{"formula": "Np", "sg": "P4/nmm", "case": "+3% biaxial strain in the (001) plane", "xc": "GGA-PBEsol", "density of states N(E) averaged over approximately EF ± 0.2 eV [states/eV per atom]": 2.653, "Fermi velocity averaged over the Fermi surface [10⁵ m/s]": 1.793, "mean in-plane stress σ∥ (positive = tensile) [GPa]": 11.48}
{"formula": "Nb2CoAl3", "sg": "Cmmm", "xc": "vdW-DF-C09", "density of states N(E) averaged over approximately EF ± 0.2 eV [states/eV per atom]": 0.682, "degree of spin polarisation around EF [%]": -20.83, "largest local spin magnetic moment μ_spin [Bohr magnetons]": 0.456}
{"formula": "NiAs-type IrSn", "case": "(11-20)-plane biaxial strain: +1.5%, cell clamped out of plane", "xc": "DFT-LDA", "density of states N(E) averaged over approximately EF ± 0.2 eV [states/eV per atom]": 0.407, "Fermi velocity averaged over the Fermi surface [10⁵ m/s]": 7.494, "strain energy [meV per atom]": 10.76, "mean in-plane stress σ∥ (positive = tensile) [GPa]": 5.828}
{"formula": "Pt2Ni3Pb4", "sg": "#156", "case": "at 3 gigapascals", "xc": "mBEEF", "density of states N(E) averaged over approximately EF ± 0.2 eV [states/eV per atom]": 0.485}